Computed values

Crystal; Space group; System; Functional; Result
Al2S2ClBr; #8; -; HISS; calculated minimum direct energy gap 5.031 eV
RbCdClBr2; #11; (001) in-plane biaxial strain of -0.75%; HISS; calculated minimum direct energy gap 4.909 eV
Cs2Pd2PtSe4; #69; (010) in-plane biaxial strain of -0.75%; rev-vdW-DF2; calculated minimum direct energy gap 1.146 eV
CaHfV2O8; #119; -; DFT (PBEsol); calculated minimum direct energy gap 2.581 eV
SrLiAs; #187; -; HISS+SOC; "calculated minimum direct energy gap 1.774 eV; direction-averaged hole mass mh (harmonic mean) 0.478 m₀; arithmetic mean of the Voigt and Reuss shear moduli 30.27 GPa; Young's modulus (Voigt–Reuss–Hill average) 73.17 GPa; stiffness matrix element C11 99.72 GPa; stiffness matrix element C12 24.02 GPa"
CdBe2S2Se; #44; +1.6% [100] uniaxial strain; HSE06 hybrid DFT; calculated minimum direct energy gap 2.819 eV
In2AlGaP2Sb2; #8; -; HSE06 hybrid DFT; calculated minimum direct energy gap 1.007 eV
SnHfSiGeO7; #1; -; sX-LDA; calculated minimum direct energy gap 3.840 eV
InMoO4F; #12; +3% [001] uniaxial strain; DD-r2SCANH; calculated minimum direct energy gap 7.491 eV
Pb2SnS2Te; #164; at p = 2 GPa; CAM-B3LYP; calculated minimum direct energy gap 2.676 eV
Ca2AuN; #160; -; WC; calculated minimum direct energy gap 0.800 eV
InGa2BN4; #160; -; DSH; calculated minimum direct energy gap 2.323 eV